Simulation summary

## bismuth orthoniobate (BiNbO₄) [No. 88]
MACE-MPA-0 (machine-learned potential) results
remark: doubtful: the cell is unstable against strain in DFT
elastic stiffness coefficient c11: 203.8 GPa
elastic stiffness coefficient c12: 114.3 GPa
elastic stiffness coefficient c13: 79.70 GPa
elastic stiffness coefficient c33: 189.4 GPa
elastic stiffness coefficient c44: 26.20 GPa

## Mg3Y2Au4 [P-3m1]
PET-OMAD-S (machine-learned potential) results
elastic stiffness coefficient c11: 124.7 GPa
elastic stiffness coefficient c12: 62.43 GPa
elastic stiffness coefficient c13: 63.12 GPa
elastic stiffness coefficient c33: 84.61 GPa
elastic stiffness coefficient c44: 6.29 GPa